[r²SCAN+rVV10] tetragonal Ba2Nb5O9(001)/orthorhombic HfSi2(010): work of separation = 2.17 J/m², shortest distance across = 2.14 Å
[r²SCAN+rVV10] I4/mmm Pr2O2Te(103) on R-3m RbLuSe2(10-14): work of separation = 1.27 J/m², shortest distance across = 2.13 Å, interface dipole = 0.223 eV
[r²SCAN+rVV10] zinc-blende ZnTe(111)B/hexagonal MoSe2(0001), fit 2: work of separation = 0.303 J/m², shortest distance across = 2.64 Å, interface dipole = 1.14 eV
[r²SCAN+rVV10] In2O3(0001) (corundum type) covered by Pd(001) (remark: this method failed a lab check: a work of adhesion's change between two substrates): work of separation = 1.58 J/m², work of adhesion (at most twice the metal's surface energy) = 1.58 J/m², contact angle = 104 degrees
[r²SCAN+rVV10] Fm-3m Al(111) on Pnnm In4Se3(010) (remark: this method failed a lab check: work of separation): work of separation = 0.386 J/m²
[r²SCAN+rVV10] rhombohedral LiCoO2(10-14)/cubic ZnGa2O4(100), fit 2: work of separation = 1.75 J/m², shortest distance across = 1.90 Å, interface dipole = -0.511 eV
[r²SCAN+rVV10] Sb(0001) on YAlO3(001) (orthorhombic perovskite structure) (remark: this method failed a lab check: a work of adhesion's change between two substrates): work of separation = 0.430 J/m², work of adhesion (at most twice the metal's surface energy) = 0.432 J/m²
[r²SCAN+rVV10] hexagonal MoTe2(0001)/hexagonal GaS(0001): work of separation = 0.292 J/m², shortest distance across = 3.90 Å, interface dipole = 0.0669 eV